crystal & space group & functional & permittivity at 633 nm (ε1) & permittivity at 633 nm (ε2) \\
\hline
BaCdBi$_{2}$ & I4/mmm & r2SCAN+rVV10 & 12 & 9.6 \\